Simulation summary

## RhNiGe (Pnma), (013) slab, no spin
r²SCAN results
work function: 4.81 eV

## Zn2CdTe3 (Cc)
HSEsol results
volume: 29.8 Å³/atom

## Ta27S50 (P1)
r²SCAN results
formation energy: -1.23 eV/atom

## Pd13Mo3 (Amm2), H_i
r²SCAN results
binding energy of one added H atom: -0.06 eV
volume that one added H atom takes up: 2.5 Å³
change of the cell's net moment with one H atom added: 0.00 μB